Relaxed structures from a DFT study of TaCl5 adsorbed on GaN(0001), with NH2 on three in four of the top Ga atoms and NH3 on the rest

They can include metastable forms and reference structures, such as a clean host or a free molecule. Learned potentials proposed many of the starting structures, and made any amorphous part.

A slab (Cl5Ga48H36N60Ta), relaxed in r2SCAN+rVV10 with the first 57 atoms held:
150
Lattice="11.0056 0 0 -5.5028 9.5311 0 0 0 33" pbc="T T F"
H 1.828 0.011 5
H -0.904 1.588 5
H 1.828 3.165 5
H 7.331 3.188 5
H 4.598 4.766 5
H 7.33 6.342 5
H 1.827 6.365 5
H -0.904 7.942 5
H 1.828 9.52 5
N 7.339 0.003 6.02
N 4.586 1.588 5.954
N 10.085 1.588 6.02
N 1.836 3.18 6.02
N 7.339 3.174 6.02
N -0.917 4.766 5.954
N 4.582 4.766 6.02
N -3.667 6.357 6.02
N 1.836 6.351 6.02
N -0.921 7.942 6.02
N 4.586 7.943 5.954
N -3.667 9.528 6.02
Ga 3.708 0.068 6.603
Ga 0.917 1.588 6.64
Ga 6.341 1.589 6.604
Ga 3.708 3.109 6.603
Ga -1.795 3.245 6.604
Ga 0.839 4.766 6.603
Ga 6.42 4.766 6.64
Ga -1.795 6.286 6.603
Ga 3.708 6.422 6.603
Ga 0.917 7.943 6.64
Ga 6.342 7.943 6.603
Ga 3.708 9.463 6.604
N 3.668 0 8.56
N 9.171 0 8.56
N 0.917 1.589 8.56
N 6.42 1.589 8.56
N -1.834 3.177 8.56
N 3.668 3.177 8.56
N 0.917 4.766 8.56
N 6.42 4.766 8.56
N -1.834 6.354 8.56
N 3.668 6.354 8.56
N -4.586 7.943 8.56
N 0.917 7.943 8.56
Ga 1.834 0 9.198
Ga 7.337 0 9.198
Ga -0.917 1.589 9.198
Ga 4.586 1.589 9.198
Ga 1.834 3.177 9.198
Ga 7.337 3.177 9.198
Ga -0.917 4.766 9.198
Ga 4.586 4.766 9.198
Ga -3.668 6.354 9.198
Ga 1.834 6.354 9.198
Ga -0.917 7.943 9.198
Ga 4.586 7.943 9.198
N 1.838 0.001 11.138
N -0.913 1.587 11.129
N 4.582 1.587 11.137
N 1.826 3.18 11.143
N 7.337 3.185 11.132
N 4.589 4.772 11.142
N -3.668 6.352 11.141
N 1.833 6.358 11.141
N -0.909 7.938 11.149
N 1.825 9.521 11.139
N -0.912 4.768 11.152
N 4.585 7.936 11.15
Ga 9.166 0.005 11.766
Ga 0.916 1.584 11.792
Ga 6.423 1.594 11.767
Ga 3.666 3.182 11.771
Ga 9.171 3.169 11.776
Ga 0.925 4.778 11.802
Ga 6.421 4.768 11.803
Ga 3.657 6.348 11.798
Ga -1.839 6.356 11.795
Ga -4.578 7.944 11.786
Ga 0.921 7.932 11.818
Ga -1.831 9.526 11.787
N 9.163 0.01 13.696
N 0.914 1.577 13.722
N 6.424 1.6 13.697
N 3.667 3.184 13.702
N 9.173 3.16 13.711
N 6.422 4.77 13.738
N -1.845 6.352 13.747
N -4.579 7.949 13.733
N -1.823 9.526 13.736
N 0.932 4.792 13.763
N 3.649 6.348 13.761
N 0.929 7.923 13.773
Ga 4.592 1.601 14.288
Ga -0.923 4.753 14.297
Ga 4.579 7.954 14.269
Ga 1.845 0.01 14.4
Ga 7.335 0.014 14.356
Ga -0.911 1.577 14.386
Ga 1.835 3.164 14.361
Ga 7.338 3.181 14.384
Ga 4.591 4.752 14.4
Ga 7.32 6.355 14.414
Ga -0.915 7.934 14.402
Ga 1.848 6.361 14.489
N 7.183 0.088 16.239
N 1.702 3.14 16.245
N 4.532 8.017 16.24
N 2.015 0.132 16.295
N 10.116 1.376 16.292
N 4.644 1.693 16.273
N 7.457 3.238 16.294
N -0.969 4.542 16.266
N 4.63 4.622 16.294
N 7.119 6.394 16.308
N -0.827 7.733 16.29
H 1.808 2.164 16.535
H 4.691 2.701 16.534
H -0.151 3.969 16.536
H -1.861 4.051 16.506
H 4.582 9.022 16.518
H 5.489 1.188 16.584
H 5.366 5.249 16.622
H 1.509 5.251 16.648
N 1.739 6.25 16.609
H 0.807 6.71 16.645
H 5.32 7.476 16.61
H 3.679 7.604 16.614
H 1.454 8.71 16.621
H 8.042 0.341 16.715
H 3.791 1.278 16.657
H -0.074 1.838 16.682
H 9.336 1.864 16.724
H 7.363 2.296 16.666
H 2.495 3.586 16.69
H 6.647 3.724 16.671
H 3.793 4.995 16.731
H -3.606 7.263 16.745
H -1.659 7.335 16.708
H -2.8 9.013 16.659
H -0.914 5.419 16.778
H 7.536 5.633 16.833
H 1.174 0.044 16.852
H -0.542 8.515 16.866
Cl 4.29 6.618 18.998
Cl 2.34 4.011 19.112
Cl -0.333 5.967 19.113
Cl 1.65 8.603 19.087
Ta 1.989 6.305 19.185
Cl 2.021 6.33 21.459

A slab (Cl5Ga48H36N60Ta), relaxed in r2SCAN+rVV10 with the first 57 atoms held:
150
Lattice="11.0056 0 0 -5.5028 9.5311 0 0 0 33" pbc="T T F"
H 1.828 0.011 5
H -0.904 1.588 5
H 1.828 3.165 5
H 7.331 3.188 5
H 4.598 4.766 5
H 7.33 6.342 5
H 1.827 6.365 5
H -0.904 7.942 5
H 1.828 9.52 5
N 7.339 0.003 6.02
N 4.586 1.588 5.954
N 10.085 1.588 6.02
N 1.836 3.18 6.02
N 7.339 3.174 6.02
N -0.917 4.766 5.954
N 4.582 4.766 6.02
N -3.667 6.357 6.02
N 1.836 6.351 6.02
N -0.921 7.942 6.02
N 4.586 7.943 5.954
N -3.667 9.528 6.02
Ga 3.708 0.068 6.603
Ga 0.917 1.588 6.64
Ga 6.341 1.589 6.604
Ga 3.708 3.109 6.603
Ga -1.795 3.245 6.604
Ga 0.839 4.766 6.603
Ga 6.42 4.766 6.64
Ga -1.795 6.286 6.603
Ga 3.708 6.422 6.603
Ga 0.917 7.943 6.64
Ga 6.342 7.943 6.603
Ga 3.708 9.463 6.604
N 3.668 0 8.56
N 9.171 0 8.56
N 0.917 1.589 8.56
N 6.42 1.589 8.56
N -1.834 3.177 8.56
N 3.668 3.177 8.56
N 0.917 4.766 8.56
N 6.42 4.766 8.56
N -1.834 6.354 8.56
N 3.668 6.354 8.56
N -4.586 7.943 8.56
N 0.917 7.943 8.56
Ga 1.834 0 9.198
Ga 7.337 0 9.198
Ga -0.917 1.589 9.198
Ga 4.586 1.589 9.198
Ga 1.834 3.177 9.198
Ga 7.337 3.177 9.198
Ga -0.917 4.766 9.198
Ga 4.586 4.766 9.198
Ga -3.668 6.354 9.198
Ga 1.834 6.354 9.198
Ga -0.917 7.943 9.198
Ga 4.586 7.943 9.198
N 1.837 0.004 11.142
N 4.59 1.587 11.15
N 10.091 1.579 11.141
N 1.83 3.17 11.133
N 7.335 3.178 11.141
N -0.919 4.766 11.14
N 4.591 4.765 11.132
N 1.83 6.364 11.138
N 7.333 6.356 11.14
N -0.912 7.941 11.146
N 4.585 7.951 11.149
N 1.83 9.53 11.14
Ga 9.156 0.004 11.801
Ga 0.917 1.586 11.803
Ga 6.429 1.586 11.794
Ga 3.664 3.183 11.774
Ga 9.174 3.169 11.776
Ga 0.922 4.765 11.769
Ga 6.421 4.768 11.796
Ga -1.84 6.354 11.785
Ga 3.669 6.35 11.77
Ga -4.581 7.948 11.79
Ga 0.919 7.951 11.811
Ga -1.834 9.527 11.792
N 0.917 1.584 13.741
N -1.825 3.163 13.711
N 3.662 3.189 13.708
N 0.926 4.764 13.702
N 6.421 4.771 13.731
N -1.846 6.345 13.732
N 3.672 6.346 13.703
N -4.583 7.956 13.74
N -1.827 9.525 13.744
N 9.135 0.003 13.759
N 6.432 1.59 13.752
N 0.92 7.956 13.757
Ga 4.582 1.605 14.288
Ga -0.906 4.755 14.288
Ga 4.576 7.938 14.289
Ga 1.844 0.013 14.41
Ga -0.911 1.584 14.398
Ga 1.831 3.18 14.39
Ga 7.354 3.199 14.377
Ga 4.587 4.765 14.383
Ga 1.843 6.348 14.364
Ga 7.323 6.356 14.401
Ga -0.917 7.92 14.394
Ga 7.305 0.006 14.46
N 2.001 0.162 16.306
N 10.108 1.415 16.301
N 4.626 1.757 16.266
N 1.728 3.198 16.298
N 7.515 3.314 16.269
N -0.836 4.667 16.272
N 4.644 4.662 16.293
N 1.917 6.45 16.259
N 7.134 6.411 16.301
N -0.824 7.701 16.276
N 4.528 7.899 16.278
H 4.675 2.776 16.5
H 0.006 4.116 16.535
H 0.999 6.8 16.544
N 1.772 9.518 16.498
H 1.841 2.223 16.587
H -1.709 4.211 16.585
H 5.438 5.238 16.583
H -0.754 5.619 16.64
H 3.647 7.432 16.56
H 5.33 7.356 16.616
H 4.558 8.871 16.62
H 8.207 0.356 16.701
H 5.437 1.272 16.653
H 3.772 1.361 16.663
H -0.034 1.793 16.679
H 9.398 1.999 16.733
H 7.513 2.391 16.69
H 2.532 3.659 16.712
H 6.689 3.747 16.671
H 3.849 5.124 16.723
H 1.962 5.539 16.704
H -3.602 7.305 16.695
H -1.704 7.484 16.725
H 1.887 8.512 16.661
H -2.784 9.097 16.702
H 7.62 5.682 16.812
H -0.408 8.464 16.795
H 1.161 0.05 16.861
Cl 4.566 0.003 19.035
Cl 9.177 0.135 19.219
Cl 6.761 2.374 19.152
Cl 1.404 7.307 19.202
Ta 6.873 0.074 19.414
Cl 6.782 0.109 21.662

A slab (Cl5Ga48H36N60Ta), relaxed in r2SCAN+rVV10 with the first 57 atoms held:
150
Lattice="11.0056 0 0 -5.5028 9.5311 0 0 0 33" pbc="T T F"
H 1.828 0.011 5
H -0.904 1.588 5
H 1.828 3.165 5
H 7.331 3.188 5
H 4.598 4.766 5
H 7.33 6.342 5
H 1.827 6.365 5
H -0.904 7.942 5
H 1.828 9.52 5
N 7.339 0.003 6.02
N 4.586 1.588 5.954
N 10.085 1.588 6.02
N 1.836 3.18 6.02
N 7.339 3.174 6.02
N -0.917 4.766 5.954
N 4.582 4.766 6.02
N -3.667 6.357 6.02
N 1.836 6.351 6.02
N -0.921 7.942 6.02
N 4.586 7.943 5.954
N -3.667 9.528 6.02
Ga 3.708 0.068 6.603
Ga 0.917 1.588 6.64
Ga 6.341 1.589 6.604
Ga 3.708 3.109 6.603
Ga -1.795 3.245 6.604
Ga 0.839 4.766 6.603
Ga 6.42 4.766 6.64
Ga -1.795 6.286 6.603
Ga 3.708 6.422 6.603
Ga 0.917 7.943 6.64
Ga 6.342 7.943 6.603
Ga 3.708 9.463 6.604
N 3.668 0 8.56
N 9.171 0 8.56
N 0.917 1.589 8.56
N 6.42 1.589 8.56
N -1.834 3.177 8.56
N 3.668 3.177 8.56
N 0.917 4.766 8.56
N 6.42 4.766 8.56
N -1.834 6.354 8.56
N 3.668 6.354 8.56
N -4.586 7.943 8.56
N 0.917 7.943 8.56
Ga 1.834 0 9.198
Ga 7.337 0 9.198
Ga -0.917 1.589 9.198
Ga 4.586 1.589 9.198
Ga 1.834 3.177 9.198
Ga 7.337 3.177 9.198
Ga -0.917 4.766 9.198
Ga 4.586 4.766 9.198
Ga -3.668 6.354 9.198
Ga 1.834 6.354 9.198
Ga -0.917 7.943 9.198
Ga 4.586 7.943 9.198
N 1.835 0.011 11.149
N -0.903 1.587 11.139
N 1.832 3.176 11.141
N 7.337 3.183 11.128
N 4.588 4.757 11.143
N -3.67 6.358 11.138
N 1.827 6.354 11.142
N -0.915 7.945 11.141
N 4.589 7.941 11.137
N 1.828 9.527 11.132
N 4.582 1.593 11.152
N -0.91 4.77 11.15
Ga 9.166 0.001 11.767
Ga 0.925 1.599 11.818
Ga 6.428 1.593 11.776
Ga 3.655 3.179 11.802
Ga 9.17 3.171 11.766
Ga 0.929 4.76 11.799
Ga 6.426 4.768 11.791
Ga -1.838 6.361 11.787
Ga 3.666 6.351 11.771
Ga -4.582 7.949 11.787
Ga 0.915 7.943 11.802
Ga -1.832 9.528 11.795
N 9.162 0 13.697
N 6.435 1.6 13.711
N 9.169 3.168 13.696
N 6.434 4.771 13.722
N -1.841 6.359 13.734
N 3.666 6.352 13.701
N 0.915 7.944 13.738
N -4.585 7.958 13.735
N -1.825 9.525 13.747
N 0.931 1.611 13.773
N 3.64 3.179 13.764
N 0.934 4.754 13.762
Ga 4.601 1.592 14.298
Ga -0.922 4.756 14.271
Ga 4.574 7.944 14.288
Ga 1.843 0.009 14.402
Ga 7.336 0.001 14.384
Ga 10.08 1.583 14.356
Ga 7.346 3.189 14.385
Ga 4.6 4.776 14.36
Ga 1.846 6.368 14.399
Ga 7.325 6.361 14.399
Ga -0.907 7.929 14.414
Ga 1.824 3.189 14.49
N 10.093 1.411 16.24
N -0.954 4.684 16.243
N 4.688 4.673 16.244
N 7.228 0.078 16.293
N 1.972 0.187 16.289
N 4.809 1.661 16.268
N 7.511 3.31 16.291
N 7.135 6.45 16.294
N 1.941 6.467 16.292
N -0.839 7.739 16.308
N 4.469 7.941 16.273
H 5.681 1.135 16.506
H 4.897 2.657 16.535
H -1.851 4.224 16.519
H 5.48 5.252 16.534
H 3.573 7.478 16.533
H -0.013 1.673 16.622
H 2.039 2.116 16.647
N 1.973 3.153 16.609
H 2.955 3.452 16.648
H -0.171 4.151 16.618
H -0.879 5.637 16.613
H 1.03 6.793 16.621
H 4.483 8.926 16.585
H 8.092 0.466 16.665
H 9.442 2.028 16.714
H 7.478 2.391 16.723
H 6.703 3.786 16.68
H 3.904 5.136 16.689
H 2.034 5.556 16.728
H -3.649 7.37 16.658
H 5.255 7.41 16.656
H -1.732 7.546 16.745
H 1.708 8.666 16.672
H -2.768 9.203 16.71
H 4.024 1.273 16.783
H -0.391 8.482 16.832
H 1.15 0.04 16.863
H 7.63 5.764 16.852
Cl 0.402 5.204 18.992
Cl 3.226 1.487 19.115
Cl -0.043 1.935 19.089
Cl 3.63 4.776 19.115
Ta 1.8 3.35 19.186
Cl 1.759 3.368 21.46

A slab (Cl5Ga48H36N60Ta), relaxed in r2SCAN+rVV10 with the first 57 atoms held:
150
Lattice="11.0056 0 0 -5.5028 9.5311 0 0 0 33" pbc="T T F"
H 1.828 0.011 5
H -0.904 1.588 5
H 1.828 3.165 5
H 7.331 3.188 5
H 4.598 4.766 5
H 7.33 6.342 5
H 1.827 6.365 5
H -0.904 7.942 5
H 1.828 9.52 5
N 7.339 0.003 6.02
N 4.586 1.588 5.954
N 10.085 1.588 6.02
N 1.836 3.18 6.02
N 7.339 3.174 6.02
N -0.917 4.766 5.954
N 4.582 4.766 6.02
N -3.667 6.357 6.02
N 1.836 6.351 6.02
N -0.921 7.942 6.02
N 4.586 7.943 5.954
N -3.667 9.528 6.02
Ga 3.708 0.068 6.603
Ga 0.917 1.588 6.64
Ga 6.341 1.589 6.604
Ga 3.708 3.109 6.603
Ga -1.795 3.245 6.604
Ga 0.839 4.766 6.603
Ga 6.42 4.766 6.64
Ga -1.795 6.286 6.603
Ga 3.708 6.422 6.603
Ga 0.917 7.943 6.64
Ga 6.342 7.943 6.603
Ga 3.708 9.463 6.604
N 3.668 0 8.56
N 9.171 0 8.56
N 0.917 1.589 8.56
N 6.42 1.589 8.56
N -1.834 3.177 8.56
N 3.668 3.177 8.56
N 0.917 4.766 8.56
N 6.42 4.766 8.56
N -1.834 6.354 8.56
N 3.668 6.354 8.56
N -4.586 7.943 8.56
N 0.917 7.943 8.56
Ga 1.834 0 9.198
Ga 7.337 0 9.198
Ga -0.917 1.589 9.198
Ga 4.586 1.589 9.198
Ga 1.834 3.177 9.198
Ga 7.337 3.177 9.198
Ga -0.917 4.766 9.198
Ga 4.586 4.766 9.198
Ga -3.668 6.354 9.198
Ga 1.834 6.354 9.198
Ga -0.917 7.943 9.198
Ga 4.586 7.943 9.198
N 1.837 0.004 11.142
N 4.59 1.587 11.149
N 10.092 1.58 11.141
N 1.83 3.17 11.133
N 7.336 3.179 11.141
N -0.919 4.766 11.14
N 4.592 4.765 11.132
N 1.831 6.364 11.138
N 7.333 6.356 11.14
N -0.912 7.941 11.146
N 4.586 7.95 11.149
N 1.83 9.53 11.14
Ga 9.158 0.004 11.799
Ga 0.917 1.586 11.803
Ga 6.429 1.587 11.792
Ga 3.665 3.183 11.774
Ga 9.174 3.169 11.776
Ga 0.923 4.765 11.77
Ga 6.421 4.768 11.797
Ga -1.839 6.354 11.786
Ga 3.67 6.35 11.771
Ga -4.581 7.948 11.79
Ga 0.919 7.95 11.809
Ga -1.833 9.527 11.791
N 0.919 1.585 13.74
N 6.433 1.592 13.748
N -1.824 3.163 13.711
N 3.663 3.189 13.709
N 0.927 4.765 13.703
N 6.422 4.771 13.732
N -1.845 6.345 13.733
N 3.673 6.347 13.704
N -4.582 7.956 13.741
N -1.825 9.526 13.743
N 9.138 0.004 13.755
N 0.92 7.955 13.755
Ga 4.584 1.606 14.286
Ga -0.905 4.755 14.287
Ga 4.576 7.939 14.289
Ga 1.845 0.014 14.409
Ga -0.91 1.583 14.398
Ga 1.832 3.18 14.39
Ga 7.354 3.199 14.379
Ga 4.588 4.766 14.384
Ga 1.844 6.348 14.367
Ga 7.323 6.357 14.401
Ga -0.916 7.921 14.394
Ga 7.307 0.006 14.452
N 2.002 0.165 16.305
N 10.113 1.416 16.301
N 4.634 1.752 16.266
N 1.733 3.198 16.299
N 7.516 3.309 16.273
N -0.834 4.668 16.272
N 4.645 4.663 16.294
N 1.917 6.448 16.263
N 7.134 6.412 16.302
N -0.826 7.704 16.278
N 4.523 7.905 16.278
H 4.683 2.769 16.503
H 0.009 4.119 16.535
H 1.001 6.802 16.548
N 1.763 9.526 16.476
H 5.448 1.264 16.644
H 1.846 2.223 16.586
H -1.705 4.209 16.586
H 5.439 5.24 16.582
H -0.755 5.62 16.639
H 3.641 7.439 16.559
H 5.323 7.362 16.62
H 4.553 8.879 16.616
H 8.193 0.366 16.698
H 3.78 1.355 16.664
H -0.033 1.805 16.676
H 9.397 1.995 16.731
H 7.502 2.386 16.692
H 2.54 3.658 16.709
H 6.693 3.75 16.673
H 3.851 5.128 16.722
H 1.956 5.534 16.704
H -3.606 7.307 16.695
H -1.707 7.486 16.724
H 1.871 8.524 16.659
H -2.787 9.096 16.702
H 7.624 5.686 16.815
H -0.412 8.469 16.798
H 1.159 0.056 16.857
Cl 4.547 0.012 19.058
Cl 9.146 0.142 19.231
Cl 6.741 2.378 19.176
Cl 1.38 7.32 19.219
Ta 6.848 0.082 19.464
Cl 6.763 0.112 21.708

A slab (Cl5Ga48H36N60Ta), relaxed in r2SCAN+rVV10 with the first 57 atoms held:
150
Lattice="11.0056 0 0 -5.5028 9.5311 0 0 0 33" pbc="T T F"
H 1.828 0.011 5
H -0.904 1.588 5
H 1.828 3.165 5
H 7.331 3.188 5
H 4.598 4.766 5
H 7.33 6.342 5
H 1.827 6.365 5
H -0.904 7.942 5
H 1.828 9.52 5
N 7.339 0.003 6.02
N 4.586 1.588 5.954
N 10.085 1.588 6.02
N 1.836 3.18 6.02
N 7.339 3.174 6.02
N -0.917 4.766 5.954
N 4.582 4.766 6.02
N -3.667 6.357 6.02
N 1.836 6.351 6.02
N -0.921 7.942 6.02
N 4.586 7.943 5.954
N -3.667 9.528 6.02
Ga 3.708 0.068 6.603
Ga 0.917 1.588 6.64
Ga 6.341 1.589 6.604
Ga 3.708 3.109 6.603
Ga -1.795 3.245 6.604
Ga 0.839 4.766 6.603
Ga 6.42 4.766 6.64
Ga -1.795 6.286 6.603
Ga 3.708 6.422 6.603
Ga 0.917 7.943 6.64
Ga 6.342 7.943 6.603
Ga 3.708 9.463 6.604
N 3.668 0 8.56
N 9.171 0 8.56
N 0.917 1.589 8.56
N 6.42 1.589 8.56
N -1.834 3.177 8.56
N 3.668 3.177 8.56
N 0.917 4.766 8.56
N 6.42 4.766 8.56
N -1.834 6.354 8.56
N 3.668 6.354 8.56
N -4.586 7.943 8.56
N 0.917 7.943 8.56
Ga 1.834 0 9.198
Ga 7.337 0 9.198
Ga -0.917 1.589 9.198
Ga 4.586 1.589 9.198
Ga 1.834 3.177 9.198
Ga 7.337 3.177 9.198
Ga -0.917 4.766 9.198
Ga 4.586 4.766 9.198
Ga -3.668 6.354 9.198
Ga 1.834 6.354 9.198
Ga -0.917 7.943 9.198
Ga 4.586 7.943 9.198
N 1.838 0.003 11.143
N -0.909 1.578 11.136
N 4.587 1.586 11.145
N 1.834 3.168 11.137
N 7.333 3.181 11.136
N 4.59 4.764 11.134
N 1.835 6.364 11.136
N 7.326 6.357 11.14
N -0.914 7.946 11.142
N 4.586 7.945 11.143
N 1.829 9.529 11.137
N -0.919 4.766 11.163
Ga 3.67 0 11.804
Ga 0.92 1.582 11.813
Ga 6.423 1.589 11.791
Ga 9.162 3.146 11.758
Ga 3.671 3.179 11.786
Ga 0.947 4.767 11.756
Ga 6.416 4.767 11.806
Ga -1.854 6.378 11.765
Ga 3.673 6.35 11.784
Ga 0.917 7.948 11.813
Ga -4.587 7.953 11.8
Ga 3.659 9.529 11.792
N 9.156 0.006 13.727
N 0.92 1.582 13.745
N 6.433 1.603 13.727
N 9.177 3.148 13.724
N 3.662 3.183 13.718
N 0.934 4.769 13.721
N 6.418 4.77 13.735
N 3.666 6.345 13.716
N -1.857 6.359 13.738
N 0.914 7.945 13.744
N -4.586 7.957 13.744
N -1.819 9.521 13.752
Ga -0.917 4.759 14.029
Ga 4.593 1.601 14.316
Ga 4.572 7.941 14.312
Ga 1.849 0.009 14.427
Ga 7.325 0.006 14.417
Ga -0.9 1.562 14.426
Ga 1.836 3.167 14.407
Ga 7.335 3.196 14.407
Ga 4.582 4.762 14.406
Ga 1.845 6.37 14.41
Ga 7.3 6.356 14.423
Ga -0.902 7.93 14.433
N 7.127 0.052 16.313
N 2.026 0.155 16.313
N 10.152 1.357 16.314
N 4.664 1.693 16.293
N 1.686 3.186 16.291
N 7.55 3.368 16.278
N 4.664 4.641 16.303
N 7.103 6.424 16.3
N 1.912 6.483 16.297
N -0.87 7.627 16.299
N 4.463 7.944 16.289
H 5.494 1.152 16.598
H 1.842 2.226 16.608
H 4.738 2.697 16.557
H 5.427 5.259 16.592
H 0.983 6.789 16.594
H 3.558 7.505 16.552
H 4.512 8.934 16.596
H 3.802 1.301 16.682
H -0.039 1.826 16.697
H 6.746 3.833 16.692
H -3.699 7.333 16.697
H -1.746 7.31 16.695
H 5.235 7.394 16.674
H 1.657 8.634 16.678
H -2.796 9.044 16.702
H 7.908 0.505 16.776
H 9.383 1.81 16.796
H 7.566 2.478 16.763
H 2.412 3.71 16.765
H 3.853 5.033 16.768
H 2.022 5.596 16.772
H 7.603 5.734 16.849
H 1.181 0.099 16.87
H -0.488 8.348 16.901
H 0.046 3.979 16.971
H -1.664 4.094 16.969
H -0.711 5.465 17.097
N -0.784 4.479 17.362
Cl 0.763 2.651 19.418
Cl 8.515 2.74 19.357
Cl -2.427 6.055 19.362
Cl 0.896 5.941 19.452
Ta -0.813 4.356 19.634
Cl -0.895 4.392 21.913
